calcium hexafluorozirconate (CaZrF6) (space group Cmme), neutral Ca on the Zr site (Ca_Zr), 32-atom host supercell by WC (remark: doubtful: the cell's symmetry or starting geometry may have kept it from a lower structure) => computed largest spacing between adjacent energy levels near the Fermi level 5.987 eV, computed HOMO-LUMO energy gap ΔE_HL 0.000 eV
Sc2SbBi (space group R-3m), neutral Sc vacancy, 28-atom cell by r2SCAN => average outward displacement of the defect's nearest neighbors -0.034 Å, largest atomic shift in the host crystal 0.068 Å
TaW3Se5Te3 (space group Pm), neutral Ta on the W site (Ta_W) (next to 3 Se and 3 Te), 24-atom host supercell by r²SCAN+rVV10 => N(E) within ~0.4 eV of E_F 0.346 states/eV per atom
Ti5In, (010) thin film, ~12 Å thick by HSE12 => computed band gap 0.00 eV